formula & space group & case & functional & remark & result \\
\hline
a free-standing (001) film of 4 cation layers cut from polar orthorhombic (Pca21) HfO2 & - & polar axis c, with 1 × (OH⁻ added on the positive face and H⁺ added on the negative face) per 26 Å² cell & one-shot HSE06 on r2SCAN+rVV10 orbitals and geometries & not checked against measurements; rough, as the bare film leaves this phase & ΔE per surface charge pair added by H2O uptake, vs. the bare slab (negative if favorable) -0.567 eV \\
pristine Ru(0001) & - & HfCl4 adsorbed on a full inhibitor layer of pyridine (bound by pyridine → pyridine*; 2.5 per nm²), less one molecule per cell,, slab cell with a surface area of 1.57 nm² & r2SCAN+rVV10 & - & minimum Cl(molecule)–Ru(surface) distance 2.49 angstrom; minimum Hf(molecule)–Ru(surface) distance 2.52 angstrom; precursor Hf height above the top non-hydrogen atom of the undisturbed layer 0.1 angstrom; Bader charge of the adsorbate -0.51 e \\
a-SiO2 (4.1 OH/nm²) & - & band of the symmetric Si-O stretch of OH bonded to Si (mixed with the motion of the slab's own bonds; one mode per cell) at the reacting site after the step O-H* + SiMe3Cl → O-SiMe3* + HCl, A_cell = 1.5 nm² & r2SCAN+rVV10 & one small patch, and a learned potential made the glass; the product may have lower forms & bond length averaged over the stretching bonds 1.623 angstrom; longitudinal interatomic force constant (Cartesian IFC) of the bond 26.7 eV/Å²; participation of the named motion in the band 50 % \\
Si (silicon) & Fd-3m & interstitial S at the Frank partial of interstitial type, Burgers vector 1/3⟨111⟩, line along ⟨110⟩, fault plane (111), core structure: 5/7 ring, with every atom fourfold, one defect per 15.4 Å of line & r²SCAN & - & shortest interatomic distance from S in the bulk crystal (charge state 0) 2.1 angstrom; q_Löwdin(S), bulk, defect charge 0 -0.22 e; relaxation volume Ω_rel in the bulk for charge state 0 18.8 Å^3 \\
a-InGaZnO4 & - & O atom (bonded to 2 Ga and 1 Zn; 3.42 Å from the defect) at interstitial H (charge +1; as a hydroxyl; nearest metals Ga at 2.6 Å, In at 2.6 Å, Zn at 2.6 Å, Zn at 2.9 Å and Ga at 3.2 Å) & r²SCAN & not checked against measurements; a learned potential made the glass; includes a lasting rearrangement of the glass; without the cell's charged background, about 0.2 eV higher per unit of positive charge; with the core hole its sign may differ & O 1s BE shift (initial state only) vs. mean O BE of the defect-free film 0.25 eV; O 1s binding energy shift in the initial-state approximation, relative to the same atom without the defect -0.21 eV \\
decomposition of adsorbed SiH2Cl2 to adsorbed SiH2Cl and adsorbed Cl on silicon-terminated CoSi2(111) with 16.1 preadsorbed silicon atoms per square nanometer & - & lateral cell area: 1.12 nm² & rev-vdW-DF2 & - & length of the breaking Cl-Si bond in the transition state 2.22 angstrom; modulus of the imaginary harmonic frequency of the transition structure on a rigid slab 122 cm^-1; net Bader charge of the adsorbate at the transition state -0.33 e; E_ZPE(TS) − E_ZPE(IS) -0.03 eV \\
initially bare Al(111), after adsorbing 3.6 Br per nm² & - & reaction Br(g) → Br(surface), 0.83 nm² cell & rev-vdW-DF2//r2SCAN+rVV10 & r2SCAN+rVV10 missed its lab check & average reaction energy from zero to this coverage -2.99 eV \\
BuNH2 adsorbed on β-Si3N4(0001) with 6.0 F and 6.0 NH per nm² & - & molecularly adsorbed at 0.67 per nm² & r2SCAN+rVV10 & - & shortest H-bond distance r(H···N), surface-donated 2.02 angstrom \\
amorphous Si2N2O with surface concentrations [NH2] = 1.7 nm⁻², [OH] = 3.4 nm⁻² and [NH] = 3.4 nm⁻² & - & etch step (*NH)2(*O)SiF + HF(g) + H2O(g) → (*NH)(*O)SiF2 + *NH2 + H2O(g) (HF breaking the Si-N back bond, with H2O as the proton's relay), site: Si, initial bonds (Å): F 1.59, O 1.64, N 1.69, N 1.71, bond broken: 1.71 Å, cell area: 1.18 nm² & HSE06-D3(BJ)//r2SCAN+rVV10 & its edge-sharing tetrahedra may be unusually reactive; one patch of a glass that a learned potential made; one site of one small amorphous model; the surface is metastable, as it has a lower form & calculated electronic gap of the thin product slab (surface states included, no gas-phase products present) 5.14 eV; vacuum-referenced energy of the slab's highest occupied state after reaction and desorption of any volatile product -6.17 eV; lowest unoccupied energy level of the slab relative to vacuum after the reaction step and removal of any gaseous product -1.03 eV \\
Au (gold) & Fm-3m & Os on Au's site at the intrinsic stacking fault on (111) & PBEsol on r2SCAN geometries & not checked against measurements; this method finds another magnetic state & ΔE_seg (site adjacent to the fault plane, nearest position, negative = segregation favored) 0.132 eV; minimum segregation energy among sites near the fault, negative if attractive 0.007 eV \\
alpha-alumina & R-3c & C on the O site, q = 0, point group C2 & PBEsol at r2SCAN's lattice & - & average distance between the defect C atom and 2 neighboring Al atoms 1.928 angstrom \\
e + VO2Cl → O + VOCl+ + 2e (dissociative ionization, gas phase) & - & - & ωB97M-V//ωB97X-D3(BJ) & not checked against measurements; unsure, as CCSD(T) disagrees & thermodynamic threshold energy at 0 K 13.85 eV \\
alpha-arsenic triselenide & - & Na on the As site, occupying 4e with 3 Se neighbours at an average 2.42 Å & HSE06 & a further charge may be stable & maximum stable charge state 2 e; lowest stable charge state -2 e \\